Computed values

Calculations on TiNbRu₂ in Fm3̄m with r²SCAN yield an electrons per atom (filled shells, Ti 3d) of 2.7, a band centre from the Fermi level (filled shells, Ti 3d) of -3.09 eV, an electrons per atom (filled shells, Nb 4d) of 4.1, a band centre from the Fermi level (filled shells, Nb 4d) of -3.72 eV, an electrons per atom (filled shells, Ru 4d) of 7.3 and a band centre from the Fermi level (filled shells, Ru 4d) of -3.61 eV.
Calculations on Y₅Pt₂O₁₂ in C2/m with r²SCAN yield an electrons per atom (filled shells, Y 4d) of 1.1, a band centre from the Fermi level (filled shells, Y 4d) of -2.69 eV, an electrons per atom (filled shells, Pt 5d) of 7.5, a band centre from the Fermi level (filled shells, Pt 5d) of -4.24 eV, an electrons per atom (filled shells, O 2p) of 4.9 and a band centre from the Fermi level (filled shells, O 2p) of -2.65 eV.
With r²SCAN, we obtain for Mg₂Ni in Fddd an electrons per atom (filled shells, Ni 3d) of 9.1 and a band centre from the Fermi level (filled shells, Ni 3d) of -1.54 eV.
Calculations on Pd4Au5In in P-1 with r²SCAN yield an electrons per atom (filled shells, Pd 4d) of 9.4, a band centre from the Fermi level (filled shells, Pd 4d) of -2.33 eV, an electrons per atom (filled shells, Au 5d) of 9.7, a band centre from the Fermi level (filled shells, Au 5d) of -4.20 eV, an electrons per atom (filled shells, In 5s) of 1.2 and a band centre from the Fermi level (filled shells, In 5s) of -6.29 eV.
Calculations on Na₂PdBr₅ in Cmcm with r²SCAN+rVV10 yield an electrons per atom (filled shells, Pd 4d) of 8.7, a band centre from the Fermi level (filled shells, Pd 4d) of -3.16 eV, an electrons per atom (filled shells, Br 4p) of 5.4 and a band centre from the Fermi level (filled shells, Br 4p) of -2.32 eV.
With r²SCAN, we obtain for NdRh₃Si₂ in P6/mmm an electrons per atom (filled shells, Nd 5d) of 2.1, a band centre from the Fermi level (filled shells, Nd 5d) of -2.90 eV, an electrons per atom (filled shells, Rh 4d) of 8.4, a band centre from the Fermi level (filled shells, Rh 4d) of -3.14 eV, an electrons per atom (filled shells, Si 3p) of 2.7 and a band centre from the Fermi level (filled shells, Si 3p) of -4.23 eV.
Calculations on Hf₃Zr₂In₃ in Pmmm with r²SCAN yield an electrons per atom (filled shells, Hf 5d) of 3.0, a band centre from the Fermi level (filled shells, Hf 5d) of -1.52 eV, an electrons per atom (filled shells, Zr 4d) of 3.2, a band centre from the Fermi level (filled shells, Zr 4d) of -1.47 eV, an electrons per atom (filled shells, In 5s) of 1.0 and a band centre from the Fermi level (filled shells, In 5s) of -6.20 eV.
Calculations on Fr₂BiCuBr₆ in Fm3̄m with r²SCAN+rVV10 yield an electrons per atom (filled shells, Bi 6s) of 2.0, a band centre from the valence band top (filled shells, Bi 6s) of -10.83 eV, an electrons per atom (filled shells, Bi 6p) of 2.1, an electrons per atom (filled shells, Cu 3d) of 9.8, a band centre from the valence band top (filled shells, Cu 3d) of -1.20 eV and an electrons per atom (filled shells, Br 4p) of 5.5.
Calculations on BiMg₂ZrO₆ in R3 with r²SCAN yield an electrons per atom (filled shells, Bi 6s) of 1.5, a band centre from the valence band top (filled shells, Bi 6s) of -8.73 eV, an electrons per atom (filled shells, Bi 6p) of 1.2, a band centre from the valence band top (filled shells, Bi 6p) of -4.74 eV, an electrons per atom (filled shells, Zr 4d) of 1.8 and a band centre from the valence band top (filled shells, Zr 4d) of -4.01 eV.
With r²SCAN, we obtain for CaEu(CN₂)Cl₂ in Cm an electrons per atom (filled shells, Eu 5d) of 0.9, a band centre from the valence band top (filled shells, Eu 5d) of -6.25 eV, an electrons per atom (filled shells, Eu 4f) of 7.0, a band centre from the valence band top (filled shells, Eu 4f) of -0.11 eV, an electrons per atom (filled shells, C 2p) of 1.9 and a band centre from the valence band top (filled shells, C 2p) of -7.77 eV.
With r²SCAN, we obtain for CoNiGa₂ in P4/mmm an electrons per atom (filled shells, Ga 4p) of 2.4 and a band centre from the Fermi level (filled shells, Ga 4p) of -4.72 eV.
With r²SCAN, we obtain for Pd₁₄AgTe in Amm2 an electrons per atom (filled shells, Pd 4d) of 9.3, a band centre from the Fermi level (filled shells, Pd 4d) of -2.41 eV, an electrons per atom (filled shells, Ag 4d) of 9.8, a band centre from the Fermi level (filled shells, Ag 4d) of -4.56 eV, an electrons per atom (filled shells, Te 5s) of 1.7 and a band centre from the Fermi level (filled shells, Te 5s) of -12.67 eV.
Calculations on Ac₂Fe₂Ge₂C in C2/m with r²SCAN yield an electrons per atom (filled shells, Ac 6d) of 2.1, an electrons per atom (filled shells, Ac 5f) of 0.4, a band centre from the Fermi level (filled shells, Ac 5f) of -3.30 eV, an electrons per atom (filled shells, Fe 3d) of 6.7, a band centre from the Fermi level (filled shells, Fe 3d) of -2.67 eV and an electrons per atom (filled shells, Ge 4s) of 1.4.
Calculations on Sb₃O₄F in P2/c with r²SCAN yield an electrons per atom (filled shells, F 2p) of 5.6 and a band centre from the valence band top (filled shells, F 2p) of -3.93 eV.
With r²SCAN, we obtain for MgBe2F6 in C2/c an electrons per atom (filled shells, F 2p) of 5.7 and a band centre from the valence band top (filled shells, F 2p) of -1.72 eV.
Calculations on Y₁₂Co₅Ga in Immm with r²SCAN yield an electrons per atom (filled shells, Y 4d) of 2.1, a band centre from the Fermi level (filled shells, Y 4d) of -1.44 eV, an electrons per atom (filled shells, Co 3d) of 7.9, a band centre from the Fermi level (filled shells, Co 3d) of -1.92 eV, an electrons per atom (filled shells, Ga 4s) of 1.2 and a band centre from the Fermi level (filled shells, Ga 4s) of -5.94 eV.